First-principles data

Q: What does PBE give for yttrium niobium oxide (YNbO4) (No. 14) (uniaxially strained by -1.2% along [001]) (remark: doubtful: the differences between the cells may be largely numerical noise or rounding)?
A: The effective mass of electrons is 0.69 m₀.